r²SCAN+rVV10 run on (101)-oriented α-cristobalite SiO₂ with a single-silanol surface concentration of 4.9 × 10¹⁴ cm⁻², O atom (in C3H9O3Si; bonded to 2 O) of the adsorbed product of the step O-SiMe3* + O3 → O-SiMe2(CH2-OOOH)* (earlier: SiMe3(NMe2) binds at O-H and loses NMe2 as HNMe2), adsorbate coverage of 0.61 per nm² (remark: the product may have lower forms) finished: d_min(O–O) = 1.42 Å, d_max(O–O) = 1.45 Å, z coordinate relative to the highest non-hydrogen atom of the slab without adsorbate = 2.6 Å